compound  space group  case  method  remark  work function Φ [eV]
RuCoPbO6(11-20) slab  P312  7.6 Å slab  r²SCAN  doubtful  6.27
Nb5Mo3  P4/mmm  (110) surface, 4.5 Å film  r2SCAN+D3(BJ)-ATM  -  4.45